Q: What does r2SCAN give for hexagonal HgLaMg2P3 in P6_3/mmc, No. 194 (-1.2% uniaxial deformation along [11-20])?
A: The energy relative to the unstrained cell is 1.015 meV/atom and the uniaxial stress, positive in tension is -1.231 GPa.

Q: What does PET-OMAD-S (machine-learned potential) give for orthorhombic GeSc in Cmcm, No. 63 (shear strain of +1.5% between the [001] and [100] directions)?
A: The energy relative to the unstrained cell is 1.305 meV/atom and the shear stress is 1.521 GPa.

Q: What does PBEsol give for rhombohedral GaIn3P3Sb in R3m, No. 160 (uniaxially strained by +3% along [1-100], zero transverse strain)?
A: The energy relative to the unstrained cell is 7.811 meV/atom and the uniaxial stress, positive in tension is 3.150 GPa.

Q: What does optB88-vdW give for orthorhombic ordered Hg0.5Zn0.5S in Pna2_1, No. 33 (ε_biax = +1% in the (001) plane)?
A: The energy relative to the unstrained cell is 1.522 meV/atom and the mean in-plane stress, positive in tension is 1.026 GPa.

Task: estimate the HSE06 result for orthorhombic Cu2GeSe3 in Imm2 (+0.5% biaxial strain in the (001) plane).
Answer: energy relative to the unstrained cell 0.262 meV/atom and mean in-plane stress, positive in tension 0.385 GPa

Task: estimate the PBEsol result for rhombohedral Ga2HfMgO6 in R3, No. 146 (-1.2% uniaxial deformation along [11-20]).
Answer: energy relative to the unstrained cell 1.026 meV/atom and uniaxial stress, positive in tension -2.578 GPa

Q: What does vdW-DF2 give for trigonal Al2O6SnZn in P-3m1, No. 164 (ε_biax = +1.6% in the (0001) plane)?
A: The energy relative to the unstrained cell is 5.584 meV/atom and the mean in-plane stress, positive in tension is 4.522 GPa.

Q: What does r2SCAN give for rhombohedral KNbO3 (ε_biax = +1.6% in the (11-20) plane)?
A: The energy relative to the unstrained cell is 4.480 meV/atom and the mean in-plane stress, positive in tension is 3.629 GPa.